Calculated properties

When anatase TiO2 (I41/amd) with Zr on 1.56% of the Ti sites (4.6×10²⁰ cm⁻³) (periodic array of neutral dopants, at the undoped r2SCAN lattice, site symmetry -42m) is calculated with DFT (r2SCAN) (remark: not checked against measurements), the mean nearest-neighbor distance of Zr is 2.056 Å, the shortest nearest-neighbor distance of Zr is 2.026 Å, the longest nearest-neighbor distance of Zr is 2.115 Å, the displacement of Zr from the lattice site is 0.00 Å and the mean nearest-neighbor distance of the replaced atom in the undoped host is 1.951 Å.